When Tl$_3$Sb$_2$Cl$_9$ [Pnma, no. 62] is calculated with r²SCAN, the electronic permittivity by r2SCAN is 4.31.

When B1 Co2 Fe2 Sm1 [Cmm2, No. 35] is calculated with r²SCAN (remark: 4f moments left out), the net moment is 0.00 μB per atom. In the lab, B1 Co2 Fe2 Sm1 (P6/mmm) shows a saturation moment per atom of 1 μB.

When H in an interstitial position in SrAu$_3$In$_3$ [Pmmn, no. 59] is calculated with r²SCAN, the binding energy of one added H atom is -0.51 eV, the volume that one added H atom takes up is 3.6 Å³ and the change of the cell's net moment with one H atom added is 0.00 μB.

We ran LDA on ZrIrSi [Pnma, no. 62] and found that its volume is 15.5 Å³ per atom.

When Ba$_{15}$Cu$_8$MnO$_{24}$ [P1, no. 1] is calculated with r²SCAN+U, the energy of formation is -2.17 eV per atom.

We ran r²SCAN on Ta2NbC2 [C2/c] and found that its volume is 13.0 Å³ per atom.

We ran HSE06 on Ca$_4$Nb$_2$O$_9$ [P2$_1$/c, no. 14] and found that its calculated band gap is 4.95 eV.

We ran r²SCAN+D4 on gallium(III) selenide (Ga$_2$Se$_3$) [P2$_1$/m, no. 11] and found that its energy of formation is -0.66 eV per atom. Experimentally, Ga2Se3 (phase not stated) has a formation enthalpy of -406 kJ/mol (298 K, emf cell).

We ran r²SCAN+rVV10 on La$_3$GaO [Pm$\bar{3}$m, no. 221] and found that its density is 6.73 g/cm³, its energy above competing phases is 1 meV/atom, its cohesive energy is 5.27 eV/atom and its states at Fermi level is 0.54 per eV per atom.

We ran r²SCAN on Sr2Pd [Pnma] and found that its density is 4.77 g/cm³, its energy above competing phases is 51 meV/atom, its cohesive energy is 2.97 eV/atom and its states at Fermi level is 0.37 per eV per atom.

We ran GGA-PBEsol on Ho$_2$GaSi [P2$_1$/m, no. 11] and found that its energy of formation is -0.80 eV per atom.

We ran r²SCAN+rVV10 on Ag8Cd4Si4Te7Se8S [P1] and found that its bulk modulus is 47 GPa.

We ran r²SCAN on TaV$_2$O$_6$ [P4$_2$/mnm, no. 136] and found that its energy of formation is -2.83 eV per atom.

When Sc$_5$Ge$_2$Sb$_2$(100) surface [Cmce, no. 64] is calculated with BEEF-vdW, on RPBE's structures, the adsorption energy of O by BEEF-vdW is -2.72 eV.

We ran r²SCAN on orthorhombic calcium titanate(121) surface [Pnma, no. 62] and found that its surface energy is 1.17 J/m².

When the (10-11) surface of Ge2Te3 [P-3] is calculated with r²SCAN (remark: perhaps lowered by a distortion), the surface energy is 0.11 J/m².

When TiGaAl$_2$(110) surface [I4/mmm, no. 139] is calculated with r²SCAN, the work function is 4.17 eV.

We ran RPBE on Rb$_3$Pt$_4$Tl$_4$ [I$\bar{4}$3m, no. 217] (remark: on (110)) and found that its double layer's capacitance in RPBE is 22.0 μF/cm² and its potential of zero charge in RPBE is -2.76 V.

We ran r²SCAN on Sc5TeSe5 [C2/m] and found that its shear modulus is 44 GPa and its Young's modulus is 109 GPa.

When CdSc$_2$Te$_4$ [Fd$\bar{3}$m, no. 227] is calculated with the study of doping limits (r²SCAN+rVV10, against HSE06's band edges), the n-type doping limit below the conduction-band bottom is -0.643 eV and the p-type doping limit above the valence-band top is -0.40 eV.

When Mg2CdSe3 [Cmc21] is calculated with an optimally tuned hybrid (PBE-based), the tuned share of exact exchange at short range is 38.1 % and the spread of the Wannier function that it's tuned on is 2.62 Å².

When the (011) surface of CNSF5 [Pnma] is calculated with r²SCAN+rVV10, the ionization potential is 9.55 eV.

We ran r²SCAN+rVV10 on PrCd$_2$Sb [P4/mmm, no. 123] (remark: 4f moments left out) and found that its net moment is 0.00 μB per atom.

We ran r²SCAN on Gd$_3$Pd$_2$ [Pbam, no. 55] and found that its volume is 24.5 Å³ per atom.